Simulation summary

At the N12 level, Co5Pd2 (C2/m) (on the lattice of Co5Ni2) shows a total magnetic moment per atom of 1.21 μB/atom.

According to PBEsol, PtCo (P-3m1) (in the CoNi lattice) has a total magnetic moment per atom of 0.93 μB/atom. In the lab, unstrained PtCo (CuAu type, P4/mmm) shows a saturation moment per atom of 1 μB (0 K, ordered state).

According to LDA, a sheet of CuCl2 (+1.2% uniaxial strain in its plane, at right angles to a shortest lattice vector) has a total magnetic moment per atom of 0.00 μB/atom.

At the r²SCAN+SOC level, CuSiO3 (R3c) shows a total magnetic moment per atom of 0.20 μB/atom.

At the PBEsol level, MoVF6 (I4/mmm) (remark: doubtful) shows a total magnetic moment per atom of 0.62 μB/atom.

According to PBEsol, Al8Fe4La (I4/mmm) (-0.75% biaxial strain parallel to (001)) has a total magnetic moment per atom of 0.42 μB/atom.

At the rSCAN level, MnY2S4 (Fd-3m) (+3% uniaxial deformation along [001]) shows a total magnetic moment per atom of 0.71 μB/atom.

At the r²SCAN level, CrLiCs2H6 (P-3m1) (AFM stacking of FM (10-11) layers) shows a total magnetic moment per atom of 0.00 μB/atom.